First-principles data

Calculations on CCHCHCHCHO/Rh(211) with rev-vdW-DF2 (remark: this method missed its lab check) yield a ΔE_form with CH₄, H₂O and H₂ gases as the energy reference of 4.11 eV.

Calculations on oxygen interstitial (O_i) in amorphous InGaZnO₄ (at a site where it rests at charge 0 as a peroxide ion, with O bonded to Ga at 1.99 Å, Zn at 2.06 Å, In at 2.30 Å, and O bonded to Zn at 1.99 Å, Zn at 2.20 Å, Fermi level at the conduction band minimum, against ½O2) with DD-PBE0 (remark: a learned potential made the glass; not checked against measurements, and a related check on crystals missed; a single hole may be bound too weakly; one site in one model) yield a formation energy of the defect in the -1 charge state of -0.30 eV.